DFT results

Within DFT (r2SCAN), CoTi2WN5 (space group P-1) is found to have a ΔHf of -0.94 eV/atom.
Within DFT (r2SCAN), AlCo3Hf2 (space group P-3m1) is found to have a maximum on-site magnetic moment of 1.11 μ_B, a magnetisation μ0M of 0.27 T, a magnitude of the spin polarisation P at the Fermi energy of 100 % and an energy change from FM to the most stable non-FM ordering of 47 meV per magnetic atom.
Within DFT (r2SCAN), Ir2O3 (space group P-1) is found to have a density ρ of 12.95 g cm⁻³, an E_hull (compound itself excluded from the hull) of 74 meV per atom, a cohesive energy of 5.33 eV/atom and a N(EF) of 0.52 per eV per atom.
Within r2SCAN+U+rVV10, Fe2(SO4)2(OH)2·7H2O (space group P1) is found to have a magnetic moment per atom of 0.00 μB per atom.